Simulation summary

one CO molecule on free-standing monolayer h-BN with a triangular nine-atom hole (six B and three N) whose 9 rim atoms each carry one H (in its physisorption well on the way in) was studied in r2SCAN+rVV10, where its distance between the closest pair of molecule O and sheet H atoms equals 2.81 angstrom, its distance between the closest pair of molecule C and sheet B atoms equals 3.61 angstrom, its O-C bond length in the molecule equals 1.135 Å, its maximum displacement magnitude u_max among sheet atoms equals 0.06 angstrom and its total magnetic moment equals 0.00 Bohr magnetons.